Simulation summary

tetragonal RhRuSc₆ (I4/mmm) / r2SCAN meta-GGA / unscreened Drude plasma energy 2.19 eV / lowest unscreened intraband plasma energy over electric-field directions 2.13 eV / lowest volume plasmon energy E_p 12.70 eV / solar energy absorption of an opaque layer 47 % / T_vis of a 10 nm film 33 % / spectral width of the hyperbolic regime 0.00 eV
monoclinic CeSe₂I₂ (C2/m) / r2SCAN+rVV10 / ⟨q_Bader⟩(Ce) 1.79 e / ⟨q_Bader⟩(Se) -0.38 e / ⟨q_Bader⟩(I) -0.52 e
monoclinic FeHfS₃O₁₂ (Cc) / r2SCAN+U / electron effective mass 11.00 mₑ
trigonal Bi₂AuRh (P3̄m1) / r2SCAN meta-GGA / unscreened Drude plasma energy 5.93 eV / lowest unscreened intraband plasma energy over electric-field directions 4.70 eV / lowest volume plasmon energy E_p 12.63 eV / LSPR quality factor −ε′/ε″ (λ = 633 nm) 0.32 / solar energy absorption of an opaque layer 34 % / T_vis of a 10 nm film 19 %
AsF5 (I4/m) / r2SCAN+rVV10 / distance to the convex hull 25 meV/atom / energy of cohesion 3.47 eV/atom / D_calc 3.87 g/cm3
YPd2Zn9 (I41/amd) / r2SCAN meta-GGA / elastic constant C11 138 GPa / elastic constant C12 116 GPa / elastic constant C13 69.0 GPa / elastic constant C33 203 GPa / elastic constant C44 32.9 GPa / elastic constant C66 26.9 GPa
Sr2AgF6 (P-1) / r2SCAN meta-GGA / valence band effective density of states N_v at 300 K 3e+20 cm^-3 / separation of the two highest valence bands in the VBM spin channel 0.41 eV / energy distance to the opposite-spin VBM 0.15 eV
Pd6Sb2Se (P-62m) / r2SCAN meta-GGA / electric field gradient (EFG) V_zz at antimony nuclei 16.1 ×10²¹ V/m² / Sb quadrupolar asymmetry parameter η_Q 0.00 / modulus of the antimony nuclear quadrupole coupling e²Qq/h 212 MHz / highest ν_NQR(Sb) 63.5 MHz / electric field gradient (EFG) V_zz at selenium nuclei -5.94 ×10²¹ V/m² / Se quadrupolar asymmetry parameter η_Q 0.00
rhombohedral Zr₄Hf₃ScN₈ (R3̄m) / r2SCAN meta-GGA / absorptive part of the interband relative permittivity at 0.5 eV 32 / absorptive part of the interband relative permittivity at 0.75 eV 52 / absorptive part of the interband relative permittivity at 1 eV 14 / absorptive part of the interband relative permittivity at 1.25 eV 6.0 / absorptive part of the interband relative permittivity at 1.5 eV 3.2 / absorptive part of the interband relative permittivity at 2 eV 1.3
orthorhombic InNi₂Tb₂ (Cmmm) / r2SCAN meta-GGA / optical absorption per unit volume of a small spherical particle in water between 400 and 700 nm 18 μm²/μm³ / optical absorption per unit volume of a small spherical particle in water between 700 and 1350 nm 5.9 μm²/μm³
orthorhombic Sn₂Mn (Fddd), 119Sn Mössbauer spectroscopy / r2SCAN meta-GGA / mean isomer shift δ with respect to CaSnO₃ or SnO₂ 2.33 mm/s
BaBAsO5 (P3121) / r2SCAN+SOC / valence-band spin-splitting energy 0.00 meV / CB spin splitting 0.00 meV
tetragonal Rb₂GeBr₂Cl₄ (I4/mmm) / r2SCAN+rVV10 shifted to the HSE06 gap / refractive index perpendicular to the c axis at 589 nm 1.84 / refractive index along the c axis at 589 nm 1.92
cubic Ir₂Ta₄N (Fd3̄m) / r2SCAN meta-GGA / D(E_F) with spin-orbit interaction 0.82 per eV per atom / E_coh (SOC) 7.61 eV/atom
rhombohedral TbCe₃Rb₄S₈ (R3̄m) / r2SCAN+rVV10 / net magnetic moment excluding Tb 4f moments 0.00 μB per formula unit
rhombohedral Ir₉La₂Sr (R3̄m) / r2SCAN meta-GGA / atomic volume 18.6 Å3/atom
ThIr2Zn2 (P4/mmm) / r2SCAN meta-GGA / real part of the relative permittivity at 633 nm 1.7 / imaginary part of the dielectric function at 633 nm 31
TlMnPuBr6 (P-31c) / r2SCAN+U / ⟨q_Bader⟩(Tl) 0.75 e / ⟨q_Bader⟩(Mn) 1.37 e / ⟨q_Bader⟩(Pu) 1.96 e / ⟨q_Bader⟩(Br) -0.68 e
monoclinic AuAgZr (P2₁/m) / r2SCAN meta-GGA / Fermi-level density of states 0.29 per eV per atom
tetragonal Fe₄MnTa₅ (P4/mmm) / r2SCAN meta-GGA / Ta 5d orbital occupancy per atom 4.0 / mean energy of the filled tantalum 5d states measured from the Fermi level -2.85 eV / Mn 3d orbital occupancy per atom 6.0 / mean energy of the filled manganese 3d states measured from the Fermi level -1.99 eV / Fe 3d orbital occupancy per atom 6.8 / mean energy of the filled iron 3d states measured from the Fermi level -2.19 eV
rhombohedral Cd₆NaF₁₂ (R3̄) / r2SCAN meta-GGA / distance between the nearest cadmium and fluorine atoms 2.24 angstrom / distance between the nearest sodium and fluorine atoms 2.26 angstrom
tetragonal CaSrGe₂N₄ (I4̄) / r2SCAN meta-GGA / energy offset between the first and second valence bands 0.35 eV
rhombohedral YLaSbTe (R3m) / r2SCAN+rVV10 / theoretical E_g (with SOC) 0.00 eV
SrCaMgCl6 (P-31c) / r2SCAN+rVV10 / ab-plane effective electron mass 0.41 mₑ / electron m* (∥ c) 0.48 mₑ